Calculated properties

Task: estimate the LDA result for P42/nmc tetragonal ZrO2 containing 12.5% lanthanum and 12.5% niobium on the metal sites (stress-free, Zr24La4Nb4O64 SQS supercell, one configuration) (remark: the same calculation in r2SCAN+rVV10 missed its lab check).
Answer: tr(ε^S)/3 (static, relative) 35.4, ε_min^S (static, smallest principal value) 26.5, intermediate principal static κ at fixed strain 39.3 and highest principal component of the static clamped-strain permittivity 40.4

Q: What does GGA-PBEsol give for monoclinic (P21/c) ZrO2 with N on 3.12% of the anion sites and F on 3.12% of the anion sites (unstrained Zr32O60N2F2 supercell)?
A: The tr(ε^S)/3 (static, relative) is 20.4, the ε_min^S (static, smallest principal value) is 17.1, the intermediate principal static κ at fixed strain is 21.5 and the highest principal component of the static clamped-strain permittivity is 22.6.

Task: estimate the r²SCAN+rVV10 result for Pca2₁ ZrO2 with 6.25% Ti on the cation sites ((111) film, in-plane biaxial strain 0%, a single quasi-random Zr30Ti2O64 configuration) (remark: not checked against measurements).
Answer: tr(ε^S)/3 (static, relative) 27.6, through-thickness static dielectric constant at fixed strain 27.1, orientationally averaged ε∞ 5.17, low-frequency dielectric constant along [100], the long axis, at constant strain 22.8, static relative permittivity εr along the b axis at constant strain 29.7 and κ along the polar axis c (static, fixed strain) 30.2

Q: What does LDA give for ZrO2 with the tetragonal P42/nmc structure (film constrained in plane to the (101) net of the polar phase, biaxially strained by 0%, in its own energetically favored orientation) (remark: the same calculation in r2SCAN+rVV10 missed its lab check)?
A: The tr(ε^S)/3 (static, relative) is 40.3, the clamped out-of-plane static dielectric constant, with the fourfold axis tilted about 45° from the normal is 34.8, the ε_min^S (static, smallest principal value) is 20.0, the intermediate principal static κ at fixed strain is 49.4 and the highest principal component of the static clamped-strain permittivity is 51.4.